Computed values

ordered Cd0.5Zn0.5Cl2 [P2/m] by SevenNet-0+D3(BJ) (machine-learned potential) => lowest optical phonon at the zone centre (negative if imaginary) 53.60 cm⁻¹
InGaSeTe [P-6m2] by PET-OMat-S+D3(BJ) (machine-learned potential) => lowest optical phonon at the zone centre (negative if imaginary) 17.45 cm⁻¹
Mg2HgZnO4 [P4mm] by SevenNet-l3i5 (machine-learned potential) => lowest optical phonon at the zone centre (negative if imaginary) 49.74 cm⁻¹
ordered Sn0.25Ge0.75 [P-3m1], biaxial ε_∥ = +1.6%, (0001) plane by PET-OMat-S (machine-learned potential) => lowest optical phonon at the zone centre (negative if imaginary) 29.56 cm⁻¹
Na3TaS4 [P-43m] by PBEsol (remark: doubtful) => lowest optical phonon at the zone centre (negative if imaginary) -30.28 cm⁻¹
TaMoN2 [P-6] by PET-OMat-S (machine-learned potential) => lowest optical phonon at the zone centre (negative if imaginary) 136.8 cm⁻¹
Bi2O2Se [I4/mmm], +1.5% axial strain in the [001] direction by PBEsol => lowest optical phonon at the zone centre (negative if imaginary) 52.24 cm⁻¹
MoS2, sheet, under an in-plane biaxial strain of -1.2% by MACE-MPA-0 (machine-learned potential) => lowest optical phonon at the zone centre (negative if imaginary) 261.4 cm⁻¹
KZnWNbO6 [F-43m] by PET-OMat-S (machine-learned potential) => lowest optical phonon at the zone centre (negative if imaginary) -48.26 cm⁻¹
rock-salt CsBr [Fm-3m], -3% biaxial strain in the (001) plane by PBE => lowest optical phonon at the zone centre (negative if imaginary) 54.52 cm⁻¹
NbP [I41md] by LDA => lowest optical phonon at the zone centre (negative if imaginary) 187.8 cm⁻¹
wurtzite ZnS by RPBE+U => lowest optical phonon at the zone centre (negative if imaginary) 71.34 cm⁻¹, mean electronic relative permittivity 5.306 [experiment: ZnS (phase not stated): electronic permittivity 5]
wurtzite InN, +1.5% axial strain in the [0001] direction by PBE => lowest optical phonon at the zone centre (negative if imaginary) 83.53 cm⁻¹
TiCoNi2Al2 [Amm2] by PET-OMat-S (machine-learned potential) => lowest optical phonon at the zone centre (negative if imaginary) 158.1 cm⁻¹
cubic SrTiO3 [Pm-3m], on the lattice of BaTiO3 by PBE => lowest optical phonon at the zone centre (negative if imaginary) -249.4 cm⁻¹
HfTiN2 [C2/m] by MACE-MPA-0 (machine-learned potential) => lowest optical phonon at the zone centre (negative if imaginary) 111.8 cm⁻¹